formula; system; theory; remark; result
van der Waals stack of two identically oriented BN monolayers in the Ab Bc arrangement; P = 1 GPa along the layer normal, ABC notation starting at the bottom, uppercase for anion sites; HSE06-D3(BJ) on r2SCAN+rVV10 geometries; not checked against measurements; electrostatic potential step (vacuum above minus below) 136.0 mV
stack of α-In2Se3-type Ga2Se3 (fourfold side up), α-In2Se3-type Ga2Se3 (fourfold side down) and α-In2Se3-type Ga2Se3 (fourfold side down) (bottom to top) in AcBbA BcCaB CaAbC stacking; stacking sequence read from the bottom up, capital letters denote anions; HSE06-D3(BJ) on r2SCAN+rVV10 geometries; not checked against measurements; "electrostatic potential step (vacuum above minus below) -1292.5 mV; out-of-plane 2D polarization (positive upward) -11.444 pC/m"
AbA BcB-stacked WSe2 bilayer at 0° twist; P = 2 GPa along the layer normal, ABC notation starting at the bottom, uppercase for anion sites; HSE06-D3(BJ) on r2SCAN+rVV10 geometries; not checked against measurements; electrostatic potential step (vacuum above minus below) -70.7 mV
bilayer of H-WSTe (S-W-Te from the bottom) on MoSe2 midway between AbA BaB and AbA CbC stacking; stacking sequence read from the bottom up, capital letters denote anions, lattice-matched by strain; optB86b-vdW; not checked against measurements; electrostatic potential step (vacuum above minus below) 1368.8 mV
a bilayer of WSSe (Se-W-S from the bottom) on MoSSe (Se-Mo-S from the bottom) in AbA AbA stacking; sites lettered from the bottom, anions in capitals, strained to a common lattice; optB86b-vdW; not checked against measurements; electrostatic potential step (vacuum above minus below) -1397.9 mV
bilayer of WSSe (S-W-Se from the bottom) on MoSe2 midway between AbA BcB and AbA CaC stacking; stacking sequence read from the bottom up, capital letters denote anions, lattice-matched by strain; HSE06-D3(BJ) on r2SCAN+rVV10 geometries; not checked against measurements; electrostatic potential step (vacuum above minus below) 713.3 mV
parallel bilayer of GaSe-type AlS on H-MoTe2 in AbA CaaC stacking; stacking sequence read from the bottom up, capital letters denote anions, lattice-matched by strain; optB86b-vdW; not checked against measurements; "electrostatic potential step (vacuum above minus below) 45.6 mV; interlayer shear mode of rigid layers 15.9 cm-1; interlayer breathing mode of rigid layers 32.2 cm-1"
parallel bilayer of WS2 on MoS2 in AbA AbA stacking; stacking sequence read from the bottom up, capital letters denote anions, lattice-matched by strain; rev-vdW-DF2; not checked against measurements; electrostatic potential step (vacuum above minus below) 15.6 mV